Computed values

Calculations on the cubic CaTl₃(111) surface [#221] (11.0 Å slab) with r2SCAN+SOC yield a work function Φ of 3.64 eV.
With DFT (PBEsol), we obtain for the rhombohedral LaIr₂PdAl₄(101̄0) surface [#166] (6.1 Å slab) a work function Φ of 3.48 eV.